First-principles data

DFT-r2SCAN run on FePt5(10-10) surface (P-62m), t_film = 12.4 Å finished: N(E) within ~0.2 eV of EF = 0.874 states/eV per atom, DOS spin polarization near EF = -32.48 %, largest single-site spin moment (m_max) = 3.583 μ_B
HISS run on ZrTiGe (I4/mmm) finished: N(E) within ~0.2 eV of EF = 0.741 states/eV per atom
DFT-r2SCAN run on La2AsTe (R-3m), (10-10) surface, 11.4 Å film finished: N(E) within ~0.2 eV of EF = 0.514 states/eV per atom
BLYP run on Ag2AsSe3 (Imm2) finished: N(E) within ~0.2 eV of EF = 0.494 states/eV per atom
DFT-PBEsol run on Zr4Sb2AsP(11-20) surface (P-3m1), t_film = 9.6 Å finished: N(E) within ~0.2 eV of EF = 0.497 states/eV per atom
DFT (LDA) run on Ca3Zn2Si4 (C2/m), (110) surface, 7.7 Å film finished: N(E) within ~0.2 eV of EF = 0.308 states/eV per atom
optB88-vdW run on LaTaGe(100) surface (P4/nmm), t_film = 10.1 Å finished: N(E) within ~0.2 eV of EF = 1.038 states/eV per atom
DFT-r2SCAN run on MoZn3(111) surface (Pm-3m), t_film = 11.0 Å finished: N(E) within ~0.2 eV of EF = 0.517 states/eV per atom
DFT-r2SCAN run on In4SbTe3 (I4/mmm) finished: N(E) within ~0.2 eV of EF = 0.339 states/eV per atom
DFT-PBEsol run on Sc3IrGa5 (P-62m), (10-10) surface, 17.1 Å film finished: N(E) within ~0.2 eV of EF = 0.585 states/eV per atom
HISS run on Ti2AlC(11-20) surface (R3m), t_film = 7.6 Å finished: N(E) within ~0.2 eV of EF = 0.409 states/eV per atom
SG4 run on SrRuPF (P4/nmm), (101) surface, 14.5 Å film finished: N(E) within ~0.2 eV of EF = 0.287 states/eV per atom
DFT-PBEsol run on Mn2Fe2Co(0001) surface (R-3m), t_film = 9.9 Å finished: N(E) within ~0.2 eV of EF = 1.350 states/eV per atom
r2SCAN+SOC run on W2Mo(100) surface (I4/mmm), t_film = 11.0 Å finished: N(E) within ~0.2 eV of EF = 0.821 states/eV per atom
DFT-r2SCAN run on MoCoNi2Si5 (Imm2), (100) surface, 7.6 Å film finished: N(E) within ~0.2 eV of EF = 0.425 states/eV per atom
r2SCAN+SOC run on Au2AgInSb(11-20) surface (P3m1), t_film = 6.4 Å (remark: doubtful) finished: N(E) within ~0.2 eV of EF = 0.359 states/eV per atom